Simulation summary

sphalerite-type cadmium telluride, (Na_Cd + H_i) complex, charge 0, atom: Te with 1 H at 1.66 Å and 3 Cd at 2.92 Å, 1.7 Å from the defect by r²SCAN => ground-state q_Bader(Te) -0.12 e, defect-induced change in the Bader charge on tellurium 0.49 e
zinc-blende gallium(III) arsenide, (As_Ga + Te_As) complex, charge +1, atom: Te with 3 Ga at 2.64 Å, part of the defect by r²SCAN => ground-state q_Bader(Te) -0.47 e